the gas-phase oxidative addition Mo(CH2CHCHCH2)2 + SiH2Cl2 → Mo(CH2CHCHCH2)2(SiH2Cl)Cl was studied in ωB97X-D3(BJ), where its first reactant's Hirshfeld charge on molybdenum equals 0.45 e, its Si–Cl bond length (reacting bond, second reactant) equals 2.04 Å, its Mayer bond order of the reacting Si-Cl bond in the second reactant equals 1.18 and its charge on the silicon centre in the second reactant by Hirshfeld partitioning equals 0.35 e.

the gas-phase reaction Mo(MeCp)(CO)(NO) + Si(OH)(OSiH3)3 → MoH(OSi(OSiH3)3)(MeCp)(CO)(NO) (second reactant: a molecular model of a lone silanol; surface modeled: silica) was studied in ωB97X-D3(BJ), where its first reactant's Hirshfeld charge on molybdenum equals 0.43 e, its H–O bond length (reacting bond, second reactant) equals 0.96 Å and its Mayer bond order of the reacting H-O bond in the second reactant equals 0.93.